First-principles data

Compound & Symmetry & Case & Method & Remark & Result \\
\hline
YFeCd5 & P4/mmm & -0.8% (110) biaxial strain & MACE-MPA-0 (machine-learned potential) & not the ground state & strain energy 0.740 meV per atom; mean in-plane stress σ∥ (positive = tensile) -0.648 GPa \\
GeSi6C & Amm2 & -0.75% uniaxial strain parallel to [001] & PET-MAD-S 1.6 (machine-learned potential) & - & strain energy 0.371 meV per atom; stress along the uniaxial loading direction (positive for tension) -0.915 GPa \\
Ca2HfTiO6 & I4/m & +1.6% uniaxial strain parallel to [100] & DFT (PBEsol) & - & strain energy 1.856 meV per atom; stress along the uniaxial loading direction (positive for tension) 3.347 GPa \\
SiGe4C3 & I-42m & +4.5% (100) biaxial strain & SCAN+rVV10 & - & strain energy 47.44 meV per atom; mean in-plane stress σ∥ (positive = tensile) 11.21 GPa \\